DFT results

Within DFT (PBEsol), a Pb substitutional on Zn (PbZn) in NaZnAs in P4/nmm (sublattice concentration 1/8) is found to have a substitution energy E_sub of 1.91 eV.

Within optB88-vdW, a Ga substitutional on Ge (GaGe) in ordered Ge0.5Si0.5O2 in P-421m (sublattice concentration 1/4) (remark: doubtful: it includes the strain energy of another functional's geometry) is found to have a substitution energy E_sub of 0.69 eV.

Within r²SCAN+rVV10, a Si substitutional on Al (SiAl) (site 2 of 3) in ordered Ga0.625Al0.375Se in P3m1 (sublattice concentration 1/12) (remark: doubtful: it includes the strain energy of another functional's geometry) is found to have a substitution energy E_sub of 2.41 eV.

Within MACE-MPA-0 (machine-learned potential), an Au substitutional on Ni (AuNi) in Co3Ni2Si10 in P-1 (sublattice concentration 1/4) is found to have a substitution energy E_sub of 2.46 eV.

Within MACE-MPA-0 (machine-learned potential), a Bi substitutional on Ge (BiGe) (site 3 of 3) in ordered Sn0.5Si2Ge1.5C in Cm (sublattice concentration 1/9) (remark: doubtful: it relaxed to a cell whose proportions differ from the given one's by over 8%) is found to have a substitution energy E_sub of 0.75 eV.

Within PET-OMat-S (machine-learned potential), an Al substitutional on Zn (AlZn) (site 1 of 4) in MgZn2O3 in Cm (sublattice concentration 1/12) is found to have a substitution energy E_sub of -2.63 eV.

Within DFT (PBEsol), an In substitutional on Ge (InGe) in W2MoGeSi5 in P1 (sublattice concentration 1/4) is found to have a substitution energy E_sub of 1.62 eV.

A S substitutional on C (SC) (site 2 of 2) in Si4CGe3 in Pm (sublattice concentration 1/4) was studied in DFT (PBE), where its substitution energy E_sub equals -1.38 eV.

C substituting for N (site 1 of 8) in Si5GeN8 in Pm (1 in 16) was studied in PBE+D3 (remark: doubtful: it includes the strain energy of another functional's geometry), where its substitution energy E_sub equals 3.43 eV.

Within MACE-MPA-0 (machine-learned potential), an As substitutional on Se (AsSe) (next to 1 Mg and 3 Zn) in ordered Mg0.5Zn0.5Se in P3m1 (biaxial ε∥ = -0.8% on (0001), doping level 1/18) is found to have a substitution energy E_sub of 1.76 eV.

Within PET-OMat-S (machine-learned potential), a Ta substitutional on Zr (TaZr) in ZrNbO4 in P-4m2 (sublattice concentration 1/4) is found to have a substitution energy E_sub of 2.68 eV.

Within r2SCAN meta-GGA, a Sn substitutional on Nb (SnNb) in Ti2NbN3 in I4/mmm (sublattice concentration 1/5) is found to have a substitution energy E_sub of 5.19 eV.

Within SCAN, a W substitutional on Nb (WNb) (site 1 of 3) in ordered NbAs0.75P0.25 in C2 (sublattice concentration 1/16) (remark: doubtful: it includes the strain energy of another functional's geometry) is found to have a substitution energy E_sub of 1.74 eV.

A Sb substitutional on Sn (SbSn) (site 2 of 2) in TiSn2S3Se3 in P3m1 (sublattice concentration 1/8) was studied in r²SCAN+D3(BJ) (remark: doubtful: it includes the strain energy of another functional's geometry), where its substitution energy E_sub equals 1.07 eV.

Within DFT-LDA, a Zn substitutional on Ga (ZnGa) (site 5 of 6) in Ga3As2Bi in P1 (sublattice concentration 1/12) (remark: doubtful: it includes the strain energy of another functional's geometry) is found to have a substitution energy E_sub of 0.33 eV.

A Hf substitutional on Ti (Hf_Ti) (site 4 of 4) in Ti6TaVC4 in Cm (sublattice concentration 1/12) was studied in PET-OMat-S (machine-learned potential), where its substitution energy E_sub equals 0.16 eV.